First-principles data

## Ba2ZrHfO6 [#123]
PBEsol results
theoretical energy gap: 3.28 eV

## C26H10N4 [P-1], at 6 GPa
r²SCAN50 results
remark: doubtful: the k-mesh, or the interpolation on it, may be too coarse
theoretical energy gap: 2.22 eV

## In4NP2Sb [#156]
HSE06 results
theoretical energy gap: 0.00 eV

## LaPdCuZn [#160]
HSE06 results
theoretical energy gap: 0.00 eV

## PdS2F2 [#2]
PBEsol+DMFT results
theoretical energy gap: 0.79 eV

## Y4S3O4 [#38]
r²SCAN50 results
theoretical energy gap: 5.88 eV

## GaAl5P4As2 [#8]
HSE06@PBE results
theoretical energy gap: 2.28 eV

## GeClBr [#12], external pressure of 2 GPa
DSH results
theoretical energy gap: 3.60 eV

## SrPbSCl2 [#10], cell parameters taken from SrCaSCl2
r²SCAN+rVV10 results
theoretical energy gap: 2.65 eV

## S [I4/mmm], at 3 GPa
r²SCAN+rVV10 results
theoretical energy gap: 0.00 eV
measured: S (orthorhombic, Fddd) at ambient pressure: band gap = 2.6 eV

## GaIn5As3Sb3 [#25], [100] axis strained by +3.6%, remaining dimensions unchanged
PBEsol results
theoretical energy gap: 0.00 eV

## PbZnTe2 [#160], biaxial ε_∥ = +2%, (0001) plane
rSCAN results
theoretical energy gap: 0.74 eV

## Ru3Cu7 [#8]
HSE06 results
theoretical energy gap: 0.00 eV

## NbRu3O8 [#12], biaxial ε_∥ = +2%, (001) plane
MN15-L results
theoretical energy gap: 0.00 eV

## In2Ga2Bi2AsSb [C2]
r²SCAN results
theoretical energy gap: 0.00 eV

## Hg2Cd3Se4Te [#44], biaxial ε_∥ = +2%, (100) plane
PBEsol results
remark: doubtful: it relaxed to a cell whose proportions differ from the given one's by over 8%
theoretical energy gap: 0.00 eV